Simulation summary

Crystal; Space group; Case; Functional; Result
Y2Cr2C3; C2/m; +2% biaxial strain in the (001) plane; r²SCAN; "longest distance from C to its first shell of neighbours 1.967 Å; strain normal to the (001) plane -1.666 %"
C12H12Cl4AuN2; P-1; at 0.5 GPa; r2SCAN+D3(BJ); "longest distance from C to its first shell of neighbours 1.444 Å; change in volume -2.919 %"
triclinic C₇H₅NO₅; P1̄, no. 2; (100) biaxial strain, ε = -1.6%; HSE06+D3; "longest distance from C to its first shell of neighbours 1.463 Å; strain normal to the (100) plane 2.245 %"
triclinic C₈H₇ClO₂Ru; P1̄, no. 2; P = 2 GPa; HSE06+D3; "longest distance from C to its first shell of neighbours 1.479 Å; change in volume -13.36 %"
monoclinic C₂H₆Se₆; P2₁/c, no. 14; -1% uniaxial deformation along [010]; HSE06+D3; "longest distance from C to its first shell of neighbours 1.462 Å; mean transverse strain 0.496 %"
triclinic C₁₀H₈Br₂Cl₂N₂Pt; P1̄, no. 2; P = 1 GPa; r2SCAN+D3(BJ); "longest distance from C to its first shell of neighbours 1.385 Å; change in volume -5.886 %"
triclinic Ti₃HfCN₂; P1, no. 1; -1.6% uniaxial deformation along [100]; r²SCAN; "longest distance from C to its first shell of neighbours 2.220 Å; mean transverse strain 0.397 %"
orthorhombic CuC₂N₃; Pnma, no. 62; P = 4 GPa; r²SCAN; "longest distance from C to its first shell of neighbours 1.282 Å; change in volume -15.85 %"